Simulation summary

- SrMg5Pt2 in Immm: DFT (r2SCAN) energy width ΔE of the hyperbolic window 0.00 eV, mean ε2 over 800–2500 nm (interband only, no Drude term) 35
- Tl3WBr6 in P2_1/c, monoclinic: r²SCAN+U+rVV10 Vzz(W) -1.31 ×10²¹ V/m², quadrupole asymmetry parameter for tungsten 0.60
- CaPt2O6 in P-31m, trigonal: DFT (r2SCAN) electron occupation of the 5d subshell per platinum atom 7.3, centre of gravity of the occupied Pt 5d states with respect to the Fermi energy -4.60 eV, electron occupation of the 2p subshell per oxygen atom 4.9, centre of gravity of the occupied O 2p states with respect to the Fermi energy -3.54 eV
- Fr2PoBr6 in Fm-3m, cubic: r²SCAN+rVV10 volume per atom 37.4 A^3/atom
- CoFeCm2O6 in P21/c: r²SCAN+U absolute value of the spin moment μS at the Co site (SOC included) 0.15 μB, absolute value of the spin moment μS at the Fe site (SOC included) 3.90 μB, magnitude of the Cm spin magnetic moment with spin-orbit coupling 6.19 μB, net spin moment with SOC 8.67 μB per formula unit
- La3InSn4 in Fmm2, orthorhombic: DFT (r2SCAN) maximum ρλ over the transport axes 104 ×10⁻¹⁶ Ω m²
- NaBa2ReN4 in P2_1/m, monoclinic: hybrid DFT (HSE06) theoretical Eg (direct) 3.20 eV, theoretical band gap in the presence of spin-orbit coupling 3.20 eV, theoretical minimum direct band gap with spin-orbit coupling 3.21 eV
- Ag2FeScO4 in P-3m1: r²SCAN+U shifted to the HSE06 gap index of refraction at 589 nm for light polarized perpendicular to the c-axis 2.55, refractive index for 589 nm light polarised parallel to the c-axis 2.39
- Fe3Pd6Pt in P2_1/m, monoclinic: DFT (r2SCAN) absolute value of the spin moment μS at the Fe site (SOC included) 3.48 μB, absolute value of the spin moment μS at the Pt site (SOC included) 0.26 μB, net spin moment with SOC 12.19 μB per formula unit
- Ba2YWO6 in P4_2/m, tetragonal: r²SCAN+U electron occupation of the 5p subshell per barium atom 5.9, occupied Ba 5p band center relative to the valence band maximum -13.04 eV, electron occupation of the 4d subshell per yttrium atom 1.3, occupied Y 4d band center relative to the valence band maximum -4.58 eV, electron occupation of the 5d subshell per tungsten atom 3.2, occupied W 5d band center relative to the valence band maximum -5.31 eV
- RbH2SBr in Pmma, orthorhombic: hybrid DFT (HSE06) theoretical Eg (direct) 5.33 eV, theoretical band gap in the presence of spin-orbit coupling 5.26 eV
- Rb2BaCu2H6 in C2/m, monoclinic: DFT (r2SCAN) valence-band separation Ev1 − Ev2 0.04 eV